LAK on r²SCAN geometries gives an O atom (bonded to 2 In and 1 Ga; 3.58 Å from the defect) at interstitial H (charge +1; as a hydroxyl; nearest metals In at 2.6 Å, In at 2.6 Å, In at 2.9 Å, Ga at 3.1 Å and In at 3.1 Å) in a-InGaZnO₄ at a low density of 5.24 g/cm³ (remark: such values missed their lab check; a learned potential made the glass) a NQCC C_Q for ¹⁷O of 2.57 MHz.